bare Mo(110), C atom (bonded to 3 H and C; one of 2 alike) of intact adsorbed 3-hexyne, coverage 0.89 per nm² by r2SCAN+rVV10 -> C–H bond length 1.09 angstrom, r(C-C) 1.52 angstrom, height relative to the topmost heavy atom of the surface before adsorption 3.7 angstrom
α-cristobalite SiO2(101) with 4.9 single silanols per nm², C atom (in C4H11O2Si; bonded to 2 H and 2 C) of the adsorbed product of the step O-Si(nPr)(OMe)2* + H2O → O-Si(nPr)(OH)(OMe)* + MeOH (earlier: Si(nPr)(OMe)3 binds at O-H and loses OMe as MeOH), coverage 0.61 per nm² by r2SCAN+rVV10 (remark: the product may have lower forms) -> C–H bond length 1.09 angstrom, C-C bond length (min) 1.52 angstrom, longest C-C bond distance 1.54 angstrom, height relative to the topmost heavy atom of the surface before adsorption 1.8 angstrom
Ru(0001) (clean surface), C atom (bonded to 3 H and Si; one of 3 alike) of intact adsorbed SiMe3(NMe2), coverage 0.99 per nm² by r2SCAN+rVV10 -> C–H bond length 1.09 angstrom, C–Si bond length 1.88 angstrom, height relative to the topmost heavy atom of the surface before adsorption 5.2 angstrom